Calculated properties

According to r²SCAN+rVV10, the reaction O-Ge(OMe)3* + Se(SiMe3)2 → O-Ge(OMe)2(Se(SiMe3))* + SiMe3(OMe) (ligand swap with a co-reactant; following O-H* + Ge(OMe)4 → O-Ge(OMe)3* + MeOH; the grafted Ge is bonded to one O of the surface) on α-cristobalite SiO2(101) with 4.9 single silanols per nm² (1.63 nm² cell) has an E_HOMO (slab, vs. vacuum, after reaction, any gas product removed) of -6.31 eV, a lowest unoccupied orbital energy of the slab on the vacuum scale after the step, once any gaseous product has left of -1.61 eV and a Δμ⊥ per cell after the step vs. the surface before it (positive outward, any gas product removed) of 0.18 e Å.
At the r2SCAN level, an O atom (bonded to 1 Ga and 3 Zn; 3.50 Å from the defect) at an O vacancy holding one H (charge +1; as H on metal; the missing O was bonded to 1 Ga and 2 Zn; nearest metals Zn at 2.0 Å, Ga at 2.1 Å, Zn at 2.3 Å, Ga at 2.9 Å and Ga at 3.2 Å) in amorphous Ga-Zn-O with Ga:Zn = 1:1 (remark: such values missed their lab check; a learned potential made the glass) shows an oxygen-17 quadrupolar coupling C_Q of -2.12 MHz and an asymmetry ηQ of the quadrupole coupling tensor of 0.52.
At the r²SCAN ΔSCF on r²SCAN+rVV10 geometries level, a surface Ga atom (bonded to 4 O, and to C of the adsorbate; 0.3 Å above the adsorbate-free surface's top heavy atom) beside reacted hexafluorobutadiene (split into F (on Ga) and C4F5 (on Ga and O)) on bare (010) face of beta-Ga2O3 (coverage 0.73 × 10¹⁴ cm⁻²) (remark: its lab check passed, but had no case like this; the surface is metastable, as it has a lower form; other products may be lower) shows a Ga 2p3/2 chemical shift referenced to the substrate's own Ga 2p3/2 line of 0.41 eV, a Ga 2p3/2 initial-state shift vs. the substrate line of 0.63 eV and a Ga 2p3/2 final-state shift vs. the substrate line of -0.22 eV.
At the rev-vdW-DF2 level, (CH3)3CNH2 on Rh(111) in the presence of preadsorbed EtCp (1.9 ligands/nm²) (surface cell area 1.57 nm²) (remark: this method missed its lab check on clean surfaces; the clean surface's cell may differ in width) shows a shift in adsorption energy vs. the clean surface (positive if weaker) of 0.28 eV.